Simulation summary

At the r2SCAN level, Mg₄UON₄ in I4/m, No. 87 shows a density of 6.07 g/cm³, an energy above competing phases of 75 meV/atom and a cohesive energy of 5.00 eV/atom.

At the r2SCAN level, a neutral missing La atom in La₄CuAu₂As₈ in P2, No. 3 (La-rich) shows a formation energy of 5.76 eV.

At the r2SCAN level, La₃RhC₄ in C2/m, No. 12 shows a volume of 17.8 Å³ per atom.

At the r2SCAN level, the (102) facet of Li₃AlSb₂ in I-42d, No. 122 shows an ionization energy of 4.47 eV.

At the r2SCAN level, Cs₃KLi₂(PO₄)₂ in P2₁/m, No. 11 shows a volume of 17.0 Å³ per atom.

According to PBEsol, BaSrHf₂Pd₄ in P4/mmm, No. 123 has a density of 9.67 g/cm³, an energy above competing phases of 76 meV/atom and a states at Fermi level of 0.62 per eV per atom.

According to HSE06, GdSc₁₅O₂₄ in Pm, No. 6 has a calculated band gap of 5.81 eV.

According to r²SCAN+rVV10, Cs₂PbSnTe₄ in P-1, No. 2 has a formation energy of -0.73 eV per atom.

According to r²SCAN+U, with faces that a learned potential relaxed and DFT didn't, Y₂Ni₂O₇ in Fd-3m, No. 227 has a formation energy of a 5 nm particle, from slabs that a learned potential relaxed and DFT didn't of -2.078 eV per atom.

According to a learned potential, on slabs that it relaxed and DFT didn't, V6CrHg2 in I4/mmm has a mean surface energy of the equilibrium shape, from slabs that a learned potential relaxed and DFT didn't of 1.63 J/m², a share of the equilibrium shape on its main form of face, from slabs that a learned potential relaxed and DFT didn't of 49 %, a flatness of the equilibrium shape, from slabs that a learned potential relaxed and DFT didn't of 1.99, an elongation of the equilibrium shape, from slabs that a learned potential relaxed and DFT didn't of 1 and a sphericity of the equilibrium shape, from slabs that a learned potential relaxed and DFT didn't of 0.84.

According to r2SCAN, η-MgZn2 in P63/mmc has a formation energy of -0.17 eV per atom. In experiments on it, the formation enthalpy is -32.7 kJ/mol, or -0.113 eV/atom (MgZn2 type (C14), 298 K).

According to HSE06, La₂OsSe in R-3m, No. 166 has a calculated band gap of 0.00 eV.

According to HSE06, Bi₆UO₁₂ in R-3, No. 148 has a calculated band gap of 3.31 eV.

At the r²SCAN+rVV10 level, BaCaN in F-43m, No. 216 shows a surface energy of the lowest termination of the easiest face of 0.38 J/m².

At the r2SCAN level, CaYGaGeO6 in Pm shows a density of 5.69 g/cm³, an energy above competing phases of 65 meV/atom and a cohesive energy of 5.74 eV/atom.

At the HSE06 level, AgNb₂F₁₂ in P-1, No. 2 shows a calculated band gap of 3.25 eV.

According to the study of a defect in DD-RSH-CAM (with r²SCAN's lattice and size correction), interstitial H in Li2CdGeO4 in Pmn21 has a defect's donor level by DD-RSH-CAM, below the conduction-band bottom of 0.44 eV, a defect's acceptor level by DD-RSH-CAM, above the valence-band top of 5.71 eV, a defect's deepest level by DD-RSH-CAM, from the nearer band edge of 0.44 eV and a formation energy of interstitial H⁺ at the valence-band top, from H2 gas, by DD-RSH-CAM of -3.49 eV.

According to HSE06, Sr₂CaF₆ in I4/mmm, No. 139 has a calculated band gap of 9.06 eV.

According to r2SCAN, the (0001) facet of Ca₂Bi₂O₇ in P3₁21, No. 152 (remark: may be polar) has a surface energy of 1.01 J/m².

According to r2SCAN, K₂Ba₃Zr₂Nb₁₄O₂₃F₂ in I4/mmm, No. 139 has a volume of 13.7 Å³ per atom.

At the r2SCAN level, Hf4Rh3Pt9 in Pm-3m shows a volume of 15.8 Å³ per atom.

At the r2SCAN level, lutetium sulfide in R-3c, No. 167 shows a magnetic moment of 0.00 μB per atom.

At the r²SCAN+U level, the (110) facet of Zn₂VF₆ in P4₂/mnm, No. 136 shows a surface energy of 0.64 J/m².

At the r²SCAN+rVV10 level, SiP2O7 in P63/m shows a calculated band gap of 6.96 eV.

At the r2SCAN level, Ag8Ta7PoF48 in Cmmm shows a density of 5.73 g/cm³, an energy above competing phases of 11 meV/atom and a cohesive energy of 4.72 eV/atom.

At the r²SCAN+rVV10 level, InBrF₂ in I4₁/amd, No. 141 shows a density of 3.89 g/cm³, an energy above competing phases of 47 meV/atom and a cohesive energy of 3.63 eV/atom.

According to r2SCAN, a neutral missing Ca atom in Ca₂PtAsTe in P6₃/mmc, No. 194 (Ca-rich) has a formation energy of 4.80 eV.

According to r2SCAN, Fe₃RuPd₁₂ in P4/mmm, No. 123 has a formation energy of -0.08 eV per atom.

At the r2SCAN level, the (101) facet of Ca₄ScSn₃ in I4/mcm, No. 140 shows a surface energy of 0.91 J/m².

At the r2SCAN level, the (310) surface of Ta4MoC5 in I4/m (remark: on (310), O next to Ta, H to C and Ta) shows a barrier to splitting adsorbed H2O in r2SCAN of 0.21 eV and a transition-state energy for splitting H2O in r2SCAN of -0.44 eV.

At the HSE06 level, K₂PtS in Cmcm, No. 63 shows a magnetic moment of 0.00 μB per atom.

At the PBEsol level, Pd₃As₂Se₄ in Pbca, No. 61 shows a volume of 18.9 Å³ per atom.